r²SCAN gives a Ga atom (bonded to 5 O; 3.84 Å from the defect) at interstitial H (charge -1; as H on metal; nearest metals In at 1.9 Å, In at 1.9 Å, Ga at 2.7 Å, Ga at 2.8 Å and Ga at 3.3 Å) in a-In-Ga-O (cation ratio In:Ga = 1:2) (remark: such values missed their lab check; a learned potential made the glass; usually not the lowest form at this charge) a gallium-71 quadrupolar coupling C_Q of -12.0 MHz and an asymmetry parameter of the nuclear quadrupole interaction of 0.73.

HSE06 on r2SCAN geometries predicts that a Ga atom (bonded to 4 O; 3.69 Å from the defect) at an O vacancy holding one H (charge +1; as H on metal; the missing O was bonded to 2 Ga and 1 Zn; nearest metals Ga at 1.9 Å, Zn at 1.9 Å, Ga at 2.4 Å, Ga at 3.7 Å and Zn at 3.9 Å) in non-crystalline In–Ga–Zn oxide with [In]:[Ga]:[Zn] = 1:3:2 (remark: such values missed their lab check; a learned potential made the glass) has a gallium-71 quadrupolar coupling C_Q of -25.7 MHz.

LAK on r2SCAN geometries gives a Ga atom (bonded to 5 O at 1.85 to 2.09 Å) (the higher in coupling of 2 such) in amorphous In-Ga-Zn oxide (In:Ga:Zn = 1:2:1) (defect-free, quenched sample 2) (remark: such values missed their lab check; a learned potential made the glass) a gallium-71 quadrupolar coupling C_Q of 12.8 MHz.

HSE06 on r2SCAN geometries gives a Ga atom (bonded to 4 O; 3.11 Å from the defect) at interstitial H (charge -1; as H on metal; nearest metals In at 1.8 Å, In at 2.0 Å, Ga at 2.8 Å, In at 3.0 Å and Ga at 3.1 Å) in amorphous In-Ga oxide (In:Ga = 3:1) (remark: such values missed their lab check; a learned potential made the glass; usually not the lowest form at this charge) a gallium-71 quadrupolar coupling C_Q of 18.0 MHz.

LAK on r2SCAN geometries predicts that a Ga atom (bonded to 5 O at 1.83 to 2.11 Å) in amorphous InGaZnO4 of low density (5.53 g/cm³) (defect-free, quenched sample 2) (remark: such values missed their lab check; a learned potential made the glass) has a gallium-71 quadrupolar coupling C_Q of 21.8 MHz.

HSE06 on r2SCAN geometries gives a Ga atom (bonded to 4 O; 3.85 Å from the defect) at interstitial H (charge +1; as a hydroxyl; nearest metals Ga at 2.4 Å, Zn at 2.4 Å, Zn at 2.4 Å, Zn at 2.7 Å and Zn at 2.9 Å) in a-Ga-Zn-O (cation ratio Ga:Zn = 1:2) (remark: such values missed their lab check; a learned potential made the glass; includes a lasting rearrangement of the glass) a gallium-71 quadrupolar coupling C_Q of -8.0 MHz.

r²SCAN gives a Ga atom (bonded to 4 O; 3.34 Å from the defect) at interstitial H (charge -1; as a hydroxyl; nearest metals In at 2.7 Å, In at 2.7 Å, Ga at 2.9 Å, In at 3.0 Å and In at 3.0 Å) in a-In-Ga-O (cation ratio In:Ga = 1:1) (remark: such values missed their lab check; a learned potential made the glass; metals trap two of the electrons, and in HSE06 such forms are almost never as stable as charge +1) a gallium-71 quadrupolar coupling C_Q of -16.4 MHz and an asymmetry parameter of the nuclear quadrupole interaction of 0.35.

r²SCAN predicts that a Ga atom (with a share of the trapped electrons; neighbours O at 1.82, 1.89 and 1.90 Å; nearest metal Zn at 2.41 Å; 2.09 Å from the defect) at an O vacancy holding one H (charge -1; as H on metal; the missing O was bonded to 2 Ga and 2 Zn; nearest metals Zn at 1.9 Å, Ga at 2.1 Å, Ga at 2.1 Å, Zn at 2.2 Å and Zn at 3.2 Å) in a-Ga-Zn-O (cation ratio Ga:Zn = 1:1) (remark: such values missed their lab check; a learned potential made the glass; metals trap two of the electrons, and in HSE06 such forms are almost never as stable as charge +1; the sign means little, as η is near 1) has a gallium-71 quadrupolar coupling C_Q of -15.7 MHz and an asymmetry parameter of the nuclear quadrupole interaction of 0.93.

HSE06 on r2SCAN geometries predicts that a Ga atom (bonded to 4 O at 1.81 to 1.90 Å) in non-crystalline In–Ga–Zn oxide with [In]:[Ga]:[Zn] = 4:1:1 (non-defective cell, melt-quench realization 3) (remark: such values missed their lab check; a learned potential made the glass) has a gallium-71 quadrupolar coupling C_Q of -16.7 MHz.

LAK on r2SCAN geometries predicts that a Ga atom (with a share of the trapped electrons; neighbours O at 1.90, 1.95 and 1.95 Å; nearest metal Ga at 2.50 Å; 1.09 Å from the defect) at an O vacancy holding one H (charge -1; as H on metal; the missing O was bonded to 2 Ga and 2 Zn; nearest metals Ga at 1.1 Å, Ga at 1.7 Å, Zn at 2.5 Å, Ga at 3.2 Å and Zn at 3.4 Å) in a-Ga-Zn-O (cation ratio Ga:Zn = 2:1) (remark: such values missed their lab check; a learned potential made the glass; metals trap two of the electrons, and in HSE06 such forms are almost never as stable as charge +1; includes a lasting rearrangement of the glass) has a gallium-71 quadrupolar coupling C_Q of -27.1 MHz and an asymmetry parameter of the nuclear quadrupole interaction of 0.61.

r²SCAN predicts that a Ga atom (bonded to 5 O; 3.82 Å from the defect) at interstitial H (charge -1; as H on metal; nearest metals In at 1.8 Å, In at 2.5 Å, In at 2.9 Å, In at 3.2 Å and Zn at 3.3 Å) in non-crystalline In–Ga–Zn oxide with [In]:[Ga]:[Zn] = 2:1:3 (remark: such values missed their lab check; a learned potential made the glass; usually not the lowest form at this charge) has a gallium-71 quadrupolar coupling C_Q of 20.4 MHz and an asymmetry parameter of the nuclear quadrupole interaction of 0.43.

HSE06 on r2SCAN geometries gives a Ga atom (bonded to 4 O; 3.35 Å from the defect) at interstitial H (charge -1; as H on metal; nearest metals In at 1.7 Å, Ga at 2.5 Å, Ga at 2.6 Å, Zn at 3.2 Å and Ga at 3.3 Å) in non-crystalline In–Ga–Zn oxide with [In]:[Ga]:[Zn] = 2:2:1 (remark: such values missed their lab check; a learned potential made the glass; usually not the lowest form at this charge; includes a lasting rearrangement of the glass) a gallium-71 quadrupolar coupling C_Q of -15.1 MHz.